{"formula": "bixbyite In2O3", "sg": "Ia-3", "case": "substitutional Si on the O site (Si(O)), chemical potentials referenced to the elemental phases", "xc": "r²SCAN with HSE06 band edges", "remark": "an unsure finite-size correction; not checked against measurements", "E_form (EF at midgap) [eV]": -1.36, "stable charge state q at midgap EF [e]": 6}
{"formula": "reaction Ru(CH2CHCHCH2)(PhEt)* → Ru(cyclo[C(CHCH3)CHCHCHCHCH])(CH2CHCHCH2)* + H* on Ru(0001)", "case": "PhEt: ethylbenzene", "xc": "optB88-vdW//rev-vdW-DF2", "remark": "the same calculation in rev-vdW-DF2 missed its lab check", "activation barrier relative to the adsorbed reactant [eV]": 0.52, "TS energy vs. gas-phase reactant [eV]": -2.74}
{"formula": "NH2 neutral loss (V(NH2)2⁻ → V(NH2)⁻, gas phase)", "xc": "ωB97M-V//ωB97X-D3(BJ)", "remark": "not checked against measurements; a ground state's spin is unsure; the ion may have a lower form", "energy change on dissociation at 0 K [eV]": 3.35}
{"formula": "the gas-phase dissociative ionization e⁻ + Si(CH2SiMe3)Cl3 → Si(CH2SiMe3)Cl2 + Cl⁺ + 2 e⁻", "xc": "r²SCAN-D4//ωB97X-D3(BJ)", "remark": "not checked against measurements", "thermodynamic threshold energy at 0 K [eV]": 17.67}